Computed values

crystal & theory & remark & standard deviation over sites of the Fermi level, counted upwards from the conduction band minimum, at which the ion takes two electrons and parts into a neutral O vacancy and a distant ion (charge +1) [eV] \\
\hline
Cl_O in amorphous In-Ga-Zn-O (In:Ga:Zn = 2:1:2) & HSE & a learned potential made the glass; not checked against measurements; some of the neutral vacancies are shallow in r2SCAN, and may ionise in a larger cell & 0.28 \\
Cl on O's site in amorphous In-Ga oxide (In:Ga = 1:2) & HSE06 (relaxed in HSE06) & a learned potential made the glass; not checked against measurements & 0.38 \\
Cl_O in amorphous In-Ga-Zn-O (In:Ga:Zn = 1:4:1) & DD-PBE0 & a learned potential made the glass; not checked against measurements; the sites that gave a value needn't be typical; some of the neutral vacancies are shallow in r2SCAN, and may ionise in a larger cell & 0.24 \\
F on O's site in amorphous InGaZnO4 of low density (4.75 g/cm³) & HSE06 (relaxed in HSE06) & a learned potential made the glass; not checked against measurements & 0.25 \\